We ran DFT (LDA) on Cu2Sn in P4/nmm, #129 (remark: doubtful) and found that its density of states within about 0.4 eV of the Fermi level is 0.314 states/eV per atom.
We ran DFT-HSE06 on Hf3MoC4 in P-1 and found that its density of states within about 0.4 eV of the Fermi level is 0.259 states/eV per atom.
When titanium substituting for hafnium (TiHf) in HfZr2MoN4 in P3m1, #156 (substitution level 1/4) is calculated with DFT-HSE06, the density of states within about 0.4 eV of the Fermi level is 0.393 states/eV per atom.
We ran DFT-r2SCAN on iron substituting for nickel (FeNi) (site 4 of 5) in PtNi7Ge8 in Cm, #8 (substitution level 1/14) and found that its density of states within about 0.4 eV of the Fermi level is 0.310 states/eV per atom.